DFT results

Formula; Symmetry; Case; Theory; Remark; Defect formation energy [eV]
Ta3W2; No. 139; neutral Ta-on-W antisite defect, 25-atom cell, W-rich; DFT (PBEsol); -; 0.44
Hf3N5Ti2; No. 139; neutral interstitial H, 50-atom cell, from the pure elements; PET-OMat-S (machine-learned potential); -; 1.65
Fe9Hf2Sc; No. 166; neutral Hf-on-Fe antisite defect (site 2 of 3), 36-atom cell, from the pure elements; r²SCAN+rVV10; doubtful: it includes the strain energy of another functional's geometry; 0.78
Al2Ba2CaPt7; No. 166; neutral Pt-on-Al antisite defect, 48-atom cell, from the pure elements; PET-OMat-S (machine-learned potential); -; 1.87
AlNbPd5; No. 123; neutral vacant Al site, 28-atom cell, from the pure elements; DFT (PBEsol); -; 2.65
Ag6Au8Pt; No. 148; neutral Pt-on-Au antisite defect (next to 5 Ag, 7 Au and 1 Pt), 30-atom cell, from the pure elements; DFT (r2SCAN); -; 0.18
HfN4Ti2Zr; No. 123; neutral vacant N site (next to 4 Hf and 2 Ti), 32-atom cell, from the pure elements; DFT (PBEsol); -; 3.50
ZrNbCu2Si4; P4mm; neutral Cu-on-Si antisite (next to 4 Cu and 4 Zr), 32-atom cell, from the pure elements; hybrid DFT (HSE06); doubtful: it includes the strain energy of another functional's geometry; 1.96
Cd5PbSe6; No. 146; neutral vacant Cd site (site 2 of 3), 24-atom cell, from the pure elements; PET-MAD-S 1.6+D3(BJ) (machine-learned potential); -; 2.23
Cu3ScY2; No. 123; neutral vacant Y site, 24-atom cell, from the pure elements; DFT (LDA); doubtful: it includes the strain energy of another functional's geometry; 2.28
AlInN4Sc2; No. 123; neutral Sc-on-Al antisite defect, 32-atom cell, from the pure elements; DFT (PBEsol); -; -2.10
HfK2O6Ta; No. 225; neutral vacant Hf site, 40-atom cell, from the pure elements; DFT (PBEsol); -; 18.02
TiMoPd6; Pmm2; neutral Ti vacancy, 32-atom cell, from the pure elements; DFT (PBEsol); -; 3.75
Zr2TiGeO8; C222; neutral Zr-on-Ti antisite, 48-atom cell, from the pure elements; hybrid DFT (HSE06); doubtful: it includes the strain energy of another functional's geometry; -1.07
MgO6Sn3Zn2; No. 25; neutral vacant Sn site (site 1 of 2), 24-atom cell, from the pure elements; r²SCAN+D3(BJ); -; 2.24
Cu3MoSe4; No. 215; neutral vacant Se site, 32-atom cell, from the pure elements; DFT (PBEsol); -; 2.76
TaWC; P-3m1; neutral C vacancy (next to 6 W), 48-atom cell, from the pure elements; PET-MAD-S 1.6 (machine-learned potential); -; 0.81
Lu2O7TaY; No. 63; neutral Lu-on-Y antisite defect, 44-atom cell, from the pure elements; hybrid DFT (HSE06); doubtful: it includes the strain energy of another functional's geometry; 0.42
CaPPt; No. 198; neutral vacant P site, 24-atom cell, from the pure elements; MACE-MPA-0 (machine-learned potential); -; 1.85
Ta2V3W; R-3m; neutral O interstitial, 24-atom cell, from the pure elements; DFT (r2SCAN); -; -2.20
Rb4KI5; Immm; neutral K-on-Rb antisite (site 2 of 2), 30-atom cell, from the pure elements; DFT (PBEsol); -; 0.05
S5SeZn6; No. 21; neutral vacant S site (site 2 of 3), 24-atom cell, from the pure elements; MS-B86bl; doubtful: it includes the strain energy of another functional's geometry; 3.50
InLa2Pd3Sn4; No. 115; neutral vacant Pd site (5-fold site), 30-atom cell, from the pure elements; r²SCAN+SOC; doubtful: it includes the strain energy of another functional's geometry; 1.46
YSc2InN4; C2/m; neutral N vacancy (next to 1 In, 4 Sc and 1 Y), 32-atom cell, from the pure elements; SevenNet-0+D3(BJ) (machine-learned potential); -; 3.57
Ge4Pd2Sc3; No. 12; neutral vacant Sc site (13-fold site), 27-atom cell, from the pure elements; DFT (PBEsol); -; 3.30
Co5NbRu4Ta2; No. 6; neutral vacant Ta site (next to 6 Co and 6 Ru), 24-atom cell, from the pure elements; DFT (r2SCAN); -; 4.55
MnSb2Yb; No. 129; neutral Mn-on-Sb antisite defect (4-fold site), 32-atom cell, from the pure elements; DFT (PBEsol); doubtful; 2.80
LaAuSi; P63/mmc; neutral La interstitial, 24-atom cell, from the pure elements; r²SCAN+SOC; doubtful: it includes the strain energy of another functional's geometry; 2.45
Rb5Hg19; I4/m; neutral Rb vacancy (17-fold site), 24-atom cell, Rb-rich; DFT (r2SCAN); -; 1.63
SnSi5; P3m1; neutral Si-on-Sn antisite (site 1 of 2), 36-atom cell, Sn-rich; DFT (LDA); doubtful: it includes the strain energy of another functional's geometry; -0.69
BaGe4Pd6; No. 187; neutral vacant Ge site (10-fold site), 33-atom cell, from the pure elements; DFT (PBEsol); -; 1.56
CN3Zr4; No. 2; neutral C-on-N antisite defect (site 3 of 3), 32-atom cell, from the pure elements; r²SCAN+D3(BJ)-ATM; doubtful: it includes the strain energy of another functional's geometry; 1.52